Computed values

Compound & Symmetry & System & Theory & Remark & Result \\
\hline
MoMn₃Ge₂C₂ & P3m1, No. 156 & - & DFT (PBEsol) & - & bulk modulus 205 GPa \\
intermetallic CoAuAgIn₂ & P3m1, No. 156 & - & DFT (r2SCAN) & - & net magnetic moment 0.29 μB per atom \\
Zr₂S₃Te & P3m1, No. 156 & - & rev-vdW-DF2 & without LO-TO splitting & highest zone-center phonon frequency 327 cm⁻¹ \\
magnesium thallium selenide (MgTl₂Se₄) & R3̄m, No. 166 & - & rVV10 & - & shear modulus (Hill average) 11.26 GPa; Young's modulus (Hill average) 30.26 GPa; elastic constant C11 52.59 GPa; elastic constant C12 28.84 GPa; elastic constant C13 17.77 GPa; elastic constant C33 58.14 GPa \\
GePTe₃ & R3̄, No. 148 & ε_biax = +3% in the (0001) plane, all other strains zero & PET-OMAD-S+D3(BJ) (machine-learned potential) & without LO-TO splitting & highest zone-center phonon frequency 275 cm⁻¹ \\
magnesium copper lead telluride (MgCu₂PbTe₄) & I4̄2m, No. 121 & - & r2SCAN+rVV10 & - & volume 30.3 Å³ per atom \\
In₄GaPAs₄ & Imm2, No. 44 & -2.4% axial strain along [010] at fixed cross-section & r2SCAN+SOC & - & energy relative to the unstrained cell 5.628 meV/atom; uniaxial stress, positive in tension -2.863 GPa \\
nickel germanide (Ni₇Ge) & Fm3̄m, No. 225 & (001) plane strained biaxially by +2.4% & DFT (r2SCAN) & - & density 9.109 g/cm³; mean distance to the nearest neighbour 2.478 Å; shortest distance from Ge to its first shell of neighbours 2.478 Å; longest distance from Ge to its first shell of neighbours 2.541 Å; strain normal to the (001) plane -2.802 % \\
intermetallic BaCaPd & P2₁/m, No. 11 & - & DFT-LDA & - & volume 33.7 Å³ per atom \\
magnesium lanthanum platinum germanide (MgLaPtGe₂) & I4̄m2, No. 119 & - & LDA+U & - & density of states within about 0.2 eV of the Fermi level 0.246 states/eV per atom \\
Zr3Sb & Pm-3m & on the lattice of Ti3Sb & rev-vdW-DF2 & - & density of states within about 0.2 eV of the Fermi level 1.249 states/eV per atom; mean Fermi velocity 3.785 10⁵ m/s \\
Al₂B₄AsP₃Sb₂ & Cm, No. 8 & - & DFT (PBEsol) & - & Vickers hardness (empirical estimate) 11.06 GPa; longitudinal speed of sound in a polycrystal 6.977 km/s; transverse speed of sound in a polycrystal 4.199 km/s; elastic Debye temperature 538.3 K \\
Ga₂GeSe & I4̄2d, No. 122 & under 4 GPa & DFT (PBEsol) & - & volume 22.2 Å³ per atom \\
intermetallic Mg₂Pd₃Sn₂ & R3m, No. 160 & - & PET-OMAD-S (machine-learned potential) & - & bulk modulus 97 GPa \\
Ga₂SSe₂ & Imm2, No. 44 & (001) plane strained biaxially by +2% & M06 & - & calculated band gap 2.95 eV \\
Cu2HgPbSe4 & I-42m & - & DFT (r2SCAN) & without LO-TO splitting & highest zone-center phonon frequency 189 cm⁻¹ \\
hafnium tin sulfide (Hf₃SnS₈) & P2, No. 3 & - & MS-B86bl & - & formation energy -1.08 eV per atom \\
intermetallic RuZn₂Ga & P6₃/mmc, No. 194 & - & DFT (PBEsol) & - & bulk modulus 136 GPa \\
InGa₃As₂Bi₂ & Amm2, No. 38 & - & hybrid DFT (HSE06) & doubtful: it includes the strain energy of another functional's geometry & formation energy -0.17 eV per atom \\
lanthanum copper zinc boride (LaCu₂Zn₂B) & P4/mmm, No. 123 & - & MACE-MPA-0 (machine-learned potential) & - & elastic constant C44 40.72 GPa; Poisson's ratio (Hill average) 0.307; longitudinal speed of sound in a polycrystal 4.298 km/s; transverse speed of sound in a polycrystal 2.269 km/s; elastic Debye temperature 298.8 K \\
HfSn2GeO8 & P2/m & - & hybrid DFT (HSE06) & - & density 7.468 g/cm³; mean distance to the nearest neighbour 1.986 Å; lattice constant a 4.674 Å; lattice constant b 3.126 Å; lattice constant c 9.383 Å; β of the conventional cell 90.53 ° \\
intermetallic Ca₃AgMg₂ & P4/mmm, No. 123 & - & LAK & - & formation energy -0.11 eV per atom \\
cadmium zinc selenide (CdZn₅Se₆) & P3m1, No. 156 & cell parameters taken from MgZn₅Se₆ & DFT (PBEsol) & doubtful & static dielectric constant 10.1 \\
Cd2Cu5O7 & R3m & - & MACE-MPA-0 (machine-learned potential) & - & shear modulus (Hill average) 14.37 GPa; Young's modulus (Hill average) 41.36 GPa; elastic constant C11 144.6 GPa; elastic constant C12 99.88 GPa; elastic constant C13 87.95 GPa; elastic constant C33 174.1 GPa \\
Rb2NaLiZn2O4 & Cm & - & PBEsol+D3(BJ) & doubtful: it includes the strain energy of another functional's geometry & formation energy -1.48 eV per atom \\
BaSiN₂ & Cmce, No. 64 & - & DFT (PBEsol) & without LO-TO splitting & highest zone-center phonon frequency 1061 cm⁻¹ \\
lanthanum cobalt boride (LaCo₂B₂) & I4/mmm, No. 139 & - & hybrid DFT (HSE06) & - & density of states within about 0.2 eV of the Fermi level 0.308 states/eV per atom \\
zinc blende HgSe & F4̄3m, No. 216 & ε_[111] = -1%, uniaxial & DFT (PBEsol) & - & energy relative to the unstrained cell 0.508 meV/atom; uniaxial stress, positive in tension -0.561 GPa \\
LiAg₂SO₄F & P4̄2m, No. 111 & - & DFT (r2SCAN) & - & hole mass (harmonic mean over directions) 1.304 m_e; highest zone-centre vibration of the computed cell 1064 cm⁻¹ \\
intermetallic BaCdSn & Imm2, No. 44 & - & PET-OMat-S (machine-learned potential) & - & lowest optical phonon at the zone centre (negative if imaginary) 50.56 cm⁻¹ \\
LiBSnO₄ & I4̄, No. 82 & - & optPBE-vdW & without LO-TO splitting & highest zone-center phonon frequency 873 cm⁻¹ \\
intermetallic YRuIr & Imma, No. 74 & - & PET-OMAD-S (machine-learned potential) & - & lowest optical phonon at the zone centre (negative if imaginary) 69.11 cm⁻¹ \\